Calculations on RhFe7V4Si4 (P-43m) (same cell size and shape as Mn4Fe7RhSi4) with r2SCAN (remark: doubtful) yield a N(E) within ~0.4 eV of E_F of 0.675 states/eV per atom, a spin polarisation near the Fermi level of 50.09 % and a largest local magnetic moment (spin contribution) of 1.168 μB.